DFT results

| compound | system | functional | remark | result |
|---|---|---|---|---|
| amorphous oxide with a metal composition of In:Ga:Zn = 1:1:2 | In atom (neighbours O at 2.11, 2.11, 2.19, 2.23 and 2.32 Å; nearest metal Zn at 2.95 Å; 2.37 Å from the defect) at an O vacancy (charge +1; the missing O was bonded to 3 In and 1 Zn; nearest metals In at 2.0 Å, Zn at 2.0 Å, In at 2.4 Å, In at 2.8 Å and Zn at 3.7 Å) | LAK on r²SCAN geometries | not checked against measurements; a learned potential made the glass; the isotropic part lacks core polarization; this form is never the stable one in HSE06 | ¹¹⁵In isotropic hyperfine coupling constant 252 MHz; smallest-magnitude principal value of the ¹¹⁵In hyperfine tensor 239 MHz; ¹¹⁵In HFCC (intermediate-magnitude principal component) 241 MHz; ¹¹⁵In hyperfine interaction along the principal axis of strongest coupling 277 MHz |
| amorphous oxide with a metal composition of In:Ga:Zn = 4:2:3 | In atom (neighbours O at 2.05, 2.10, 2.14, 2.14 and 2.29 Å; nearest metal Ga at 2.95 Å; 4.74 Å from the defect) at an O vacancy (charge +1; the missing O was bonded to 1 In, 1 Ga and 2 Zn; nearest metals Ga at 1.7 Å, Zn at 2.1 Å, Zn at 2.2 Å, In at 2.4 Å and Zn at 3.5 Å) | r²SCAN | not checked against measurements; a learned potential made the glass; this method's Ga and In couplings were 30 to 70% too small in two measured radicals; the isotropic part lacks core polarization; this form is never the stable one in HSE06 | ¹¹⁵In isotropic hyperfine coupling constant 117 MHz; smallest-magnitude principal value of the ¹¹⁵In hyperfine tensor 114 MHz; ¹¹⁵In HFCC (intermediate-magnitude principal component) 114 MHz; ¹¹⁵In hyperfine interaction along the principal axis of strongest coupling 123 MHz |
| amorphous In-Zn oxide (In:Zn = 1:2) | In atom (neighbours O at 2.08, 2.16, 2.18, 2.21, 2.28 and 2.31 Å; nearest metal Zn at 3.04 Å; 4.99 Å from the defect) at an O vacancy (charge +1; the missing O was bonded to 4 Zn; nearest metals Zn at 1.9 Å, Zn at 1.9 Å, Zn at 2.0 Å, Zn at 2.4 Å and Zn at 3.4 Å) | LAK on r²SCAN geometries | not checked against measurements; a learned potential made the glass; it may ionize in a larger cell; the isotropic part lacks core polarization; this form is never the stable one in HSE06 | ¹¹⁵In isotropic hyperfine coupling constant 63.5 MHz; smallest-magnitude principal value of the ¹¹⁵In hyperfine tensor 61.9 MHz; ¹¹⁵In HFCC (intermediate-magnitude principal component) 62.0 MHz; ¹¹⁵In hyperfine interaction along the principal axis of strongest coupling 66.5 MHz |
| InGaZnO4 (amorphous) | In atom (neighbours O at 2.08, 2.10, 2.16, 2.20 and 2.25 Å; nearest metal Ga at 2.92 Å; 5.0 Å from the defect) at an O vacancy (charge +1; the missing O was bonded to 3 In; nearest metals In at 1.9 Å, In at 2.0 Å, In at 2.2 Å, Zn at 3.1 Å and In at 3.2 Å) | LAK on r²SCAN geometries | not checked against measurements; a learned potential made the glass; it may ionize in a larger cell; the isotropic part lacks core polarization; this form is never the stable one in HSE06 | ¹¹⁵In isotropic hyperfine coupling constant 118 MHz; smallest-magnitude principal value of the ¹¹⁵In hyperfine tensor 116 MHz; ¹¹⁵In HFCC (intermediate-magnitude principal component) 116 MHz; ¹¹⁵In hyperfine interaction along the principal axis of strongest coupling 122 MHz |
| amorphous indium-gallium oxide (1:2 In:Ga) | In atom (neighbours O at 2.12, 2.16, 2.16, 2.17, 2.24 and 2.29 Å; nearest metal Ga at 3.16 Å; 5.08 Å from the defect) at an O vacancy (charge +1; the missing O was bonded to 2 In and 2 Ga; nearest metals Ga at 1.7 Å, In at 2.0 Å, In at 2.4 Å, Ga at 2.5 Å and Ga at 3.4 Å) | HSE06 on r²SCAN geometries | not checked against measurements; a learned potential made the glass; this method's Ga and In couplings were 30 to 70% too small in two measured radicals; the isotropic part lacks core polarization; this form is never the stable one in HSE06 | ¹¹⁵In isotropic hyperfine coupling constant 71.5 MHz; smallest-magnitude principal value of the ¹¹⁵In hyperfine tensor 69.1 MHz; ¹¹⁵In HFCC (intermediate-magnitude principal component) 69.3 MHz; ¹¹⁵In hyperfine interaction along the principal axis of strongest coupling 76.2 MHz |
| amorphous In-Ga oxide (In:Ga = 1:1) | In atom (neighbours O at 2.14, 2.15, 2.16, 2.18, 2.18 and 2.24 Å; nearest metal Ga at 3.04 Å; 4.72 Å from the defect) at an O vacancy (charge +1; the missing O was bonded to 2 In and 1 Ga; nearest metals Ga at 1.7 Å, In at 1.9 Å, In at 2.7 Å, Ga at 3.1 Å and Ga at 3.2 Å) | r²SCAN | not checked against measurements; a learned potential made the glass; this method's Ga and In couplings were 30 to 70% too small in two measured radicals; the isotropic part lacks core polarization; this form is never the stable one in HSE06 | ¹¹⁵In isotropic hyperfine coupling constant 68.4 MHz; smallest-magnitude principal value of the ¹¹⁵In hyperfine tensor 65.3 MHz; ¹¹⁵In HFCC (intermediate-magnitude principal component) 65.5 MHz; ¹¹⁵In hyperfine interaction along the principal axis of strongest coupling 74.4 MHz |
| amorphous In-Ga-Zn oxide (In:Ga:Zn = 1:4:1) | In atom (neighbours O at 2.07, 2.11, 2.16, 2.25 and 2.37 Å; nearest metal Zn at 3.15 Å; 6.42 Å from the defect) at an O vacancy holding one H (charge 0; as H on metal; the missing O was bonded to 3 Ga; nearest metals Ga at 1.8 Å, Ga at 2.0 Å, Ga at 2.3 Å, In at 2.9 Å and Zn at 3.1 Å) | LAK on r²SCAN geometries | not checked against measurements; a learned potential made the glass; the structure isn't a minimum in HSE06; the isotropic part lacks core polarization; this form is never the stable one in HSE06 | ¹¹⁵In isotropic hyperfine coupling constant 39.2 MHz; smallest-magnitude principal value of the ¹¹⁵In hyperfine tensor 37.8 MHz; ¹¹⁵In HFCC (intermediate-magnitude principal component) 37.9 MHz; ¹¹⁵In hyperfine interaction along the principal axis of strongest coupling 41.9 MHz |
| amorphous In-Zn oxide (In:Zn = 1:1) | In atom (neighbours O at 2.08, 2.10, 2.13, 2.17 and 2.21 Å; nearest metal In at 3.23 Å; 4.84 Å from the defect) at an O vacancy (charge +1; the missing O was bonded to 2 In and 1 Zn; nearest metals In at 2.0 Å, Zn at 2.1 Å, In at 2.3 Å, In at 3.1 Å and Zn at 3.8 Å) | HSE06 on r²SCAN geometries | not checked against measurements; a learned potential made the glass; it may ionize in a larger cell; this method's Ga and In couplings were 30 to 70% too small in two measured radicals; the isotropic part lacks core polarization; this form is never the stable one in HSE06 | ¹¹⁵In isotropic hyperfine coupling constant 61.0 MHz; smallest-magnitude principal value of the ¹¹⁵In hyperfine tensor 58.5 MHz; ¹¹⁵In HFCC (intermediate-magnitude principal component) 59.0 MHz; ¹¹⁵In hyperfine interaction along the principal axis of strongest coupling 65.6 MHz |
| amorphous oxide with a metal composition of In:Ga:Zn = 1:3:2 | In atom (neighbours O at 2.10, 2.10, 2.10, 2.15 and 2.27 Å; nearest metal Ga at 2.98 Å; 4.73 Å from the defect) at an O vacancy (charge +1; the missing O was bonded to 1 In and 2 Ga; nearest metals In at 2.1 Å, Ga at 2.1 Å, Ga at 2.8 Å, Ga at 3.2 Å and Ga at 3.3 Å) | LAK on r²SCAN geometries | not checked against measurements; a learned potential made the glass; it may ionize in a larger cell; the isotropic part lacks core polarization; this form is never the stable one in HSE06 | ¹¹⁵In isotropic hyperfine coupling constant 254 MHz; smallest-magnitude principal value of the ¹¹⁵In hyperfine tensor 250 MHz; ¹¹⁵In HFCC (intermediate-magnitude principal component) 251 MHz; ¹¹⁵In hyperfine interaction along the principal axis of strongest coupling 262 MHz |
| amorphous oxide with a metal composition of In:Ga:Zn = 1:2:1 | In atom (neighbours O at 2.10, 2.14, 2.16 and 2.17 Å; nearest metal Ga at 2.98 Å; 1.85 Å from the defect) at an O vacancy (charge +1; the missing O was bonded to 1 In and 2 Ga; nearest metals Ga at 1.7 Å, In at 1.8 Å, Ga at 2.8 Å, Zn at 3.3 Å and Ga at 3.4 Å) | HSE06 on r²SCAN geometries | not checked against measurements; a learned potential made the glass; this method's Ga and In couplings were 30 to 70% too small in two measured radicals; the isotropic part lacks core polarization; this form is never the stable one in HSE06 | ¹¹⁵In isotropic hyperfine coupling constant 2431 MHz; smallest-magnitude principal value of the ¹¹⁵In hyperfine tensor 2361 MHz; ¹¹⁵In HFCC (intermediate-magnitude principal component) 2364 MHz; ¹¹⁵In hyperfine interaction along the principal axis of strongest coupling 2569 MHz |
| amorphous In-Ga-Zn oxide (In:Ga:Zn = 1:1:4) | In atom (neighbours O at 2.06, 2.08 and 2.08 Å; nearest metal Zn at 3.07 Å; 1.89 Å from the defect) with the most spin in its sphere at an O vacancy holding one H (charge 0; as H on metal; the missing O was bonded to 2 In and 2 Zn; nearest metals In at 1.9 Å, In at 2.2 Å, Zn at 2.3 Å, Zn at 2.5 Å and In at 3.5 Å) | r²SCAN | not checked against measurements; a learned potential made the glass; it may ionize in a larger cell; this method's Ga and In couplings were 30 to 70% too small in two measured radicals; the isotropic part lacks core polarization; this form is never the stable one in HSE06 | ¹¹⁵In isotropic hyperfine coupling constant 2350 MHz; smallest-magnitude principal value of the ¹¹⁵In hyperfine tensor 2270 MHz; ¹¹⁵In HFCC (intermediate-magnitude principal component) 2277 MHz; ¹¹⁵In hyperfine interaction along the principal axis of strongest coupling 2504 MHz |
| amorphous In-Ga oxide (In:Ga = 2:1) | In atom (neighbours O at 2.04, 2.08, 2.16 and 2.51 Å; nearest metal In at 3.10 Å; 1.86 Å from the defect) with the most spin in its sphere at an O vacancy (charge +1; the missing O was bonded to 3 In and 1 Ga; nearest metals In at 1.9 Å, In at 2.1 Å, Ga at 2.2 Å, In at 2.7 Å and Ga at 3.3 Å) | r²SCAN | not checked against measurements; a learned potential made the glass; this method's Ga and In couplings were 30 to 70% too small in two measured radicals; the isotropic part lacks core polarization; this form is never the stable one in HSE06 | ¹¹⁵In isotropic hyperfine coupling constant 3493 MHz; smallest-magnitude principal value of the ¹¹⁵In hyperfine tensor 3402 MHz; ¹¹⁵In HFCC (intermediate-magnitude principal component) 3408 MHz; ¹¹⁵In hyperfine interaction along the principal axis of strongest coupling 3668 MHz |
| amorphous indium-zinc oxide (2:1 In:Zn) | metal with the most spin at an O vacancy (charge +1) | LAK on r²SCAN geometries | not checked against measurements; a learned potential made the glass; the isotropic part lacks core polarization; such forms are almost never the stable ones; most sites may ionize in a larger cell; some sites aren't minima in HSE06 | isotropic ¹¹⁵In hyperfine coupling (mean over 11 sites where that is In) 3544 MHz; ¹¹⁵In isotropic hyperfine constant A_iso (lowest of the 11 sites at which that atom is In) 2076 MHz; ¹¹⁵In isotropic hyperfine constant A_iso (highest of the 11 sites at which that atom is In) 4408 MHz; scatter (1σ) of the isotropic ¹¹⁵In hyperfine coupling (over 11 sites where that is In) 877 MHz; isotropic ¹¹⁵In hyperfine coupling (mean over the 4 sites where it's bonded to 3 O) 4142 MHz; isotropic ¹¹⁵In hyperfine coupling (mean over the 7 sites where it's bonded to 4 O) 3202 MHz |
| amorphous oxide with a metal composition of In:Ga:Zn = 2:1:1 | In atom (neighbours O at 2.13, 2.13, 2.17, 2.17 and 2.21 Å; nearest metal Ga at 3.00 Å; 2.38 Å from the defect) at an O vacancy (charge +1; the missing O was bonded to 2 In and 2 Zn; nearest metals Zn at 1.9 Å, Zn at 2.0 Å, In at 2.4 Å, In at 2.5 Å and Ga at 3.3 Å) | r²SCAN | not checked against measurements; a learned potential made the glass; it may ionize in a larger cell; this method's Ga and In couplings were 30 to 70% too small in two measured radicals; the isotropic part lacks core polarization; this form is never the stable one in HSE06 | ¹¹⁵In isotropic hyperfine coupling constant 468 MHz; smallest-magnitude principal value of the ¹¹⁵In hyperfine tensor 454 MHz; ¹¹⁵In HFCC (intermediate-magnitude principal component) 456 MHz; ¹¹⁵In hyperfine interaction along the principal axis of strongest coupling 494 MHz |
| amorphous oxide with a metal composition of In:Ga:Zn = 4:1:1 | In atom (neighbours O at 2.07, 2.08, 2.12, 2.24 and 2.34 Å; nearest metal Zn at 3.00 Å; 2.47 Å from the defect) at an O vacancy holding one H (charge 0; as H on metal; the missing O was bonded to 2 In, 1 Ga and 1 Zn; nearest metals Zn at 1.9 Å, In at 1.9 Å, Zn at 2.7 Å, In at 2.7 Å and In at 3.5 Å) | r²SCAN | not checked against measurements; a learned potential made the glass; it may ionize in a larger cell; this method's Ga and In couplings were 30 to 70% too small in two measured radicals; the isotropic part lacks core polarization; this form is never the stable one in HSE06 | ¹¹⁵In isotropic hyperfine coupling constant 57.2 MHz; smallest-magnitude principal value of the ¹¹⁵In hyperfine tensor 53.5 MHz; ¹¹⁵In HFCC (intermediate-magnitude principal component) 54.2 MHz; ¹¹⁵In hyperfine interaction along the principal axis of strongest coupling 63.9 MHz |
| amorphous oxide with a metal composition of In:Ga:Zn = 2:3:1 | metal with the most spin at an O vacancy holding one H (charge 0; with one electron trapped on metals) | HSE06 on r²SCAN geometries | not checked against measurements; a learned potential made the glass; this method's Ga and In couplings were 30 to 70% too small in two measured radicals; the isotropic part lacks core polarization; such forms are almost never the stable ones; some sites may ionize in a larger cell | isotropic ¹¹⁵In hyperfine coupling (mean over 4 sites where that is In) 3643 MHz; ¹¹⁵In isotropic hyperfine constant A_iso (lowest of the 4 sites at which that atom is In) 1828 MHz; ¹¹⁵In isotropic hyperfine constant A_iso (highest of the 4 sites at which that atom is In) 6098 MHz; scatter (1σ) of the isotropic ¹¹⁵In hyperfine coupling (over 4 sites where that is In) 2058 MHz; isotropic ⁶⁹Ga hyperfine coupling (mean over 4 sites where that is Ga) 2067 MHz; isotropic ⁶⁹Ga hyperfine coupling (lowest of 4 sites where that is Ga) 1474 MHz |